Q: What does DFT (LDA) give for the Mg-Pt-Cu compound Mg3Pt3Cu2 (space group Immm, No. 71) (remark: doubtful: it includes the strain energy of another functional's geometry)?
A: The ΔE_f is -0.55 eV/atom.

Q: What does DFT-HSE06 give for Ta4Os2NiPdSn4 (space group I-4)?
A: The calculated min. direct gap is 1.271 eV and the hole effective mass (harmonic mean over directions) is 0.758 mₑ.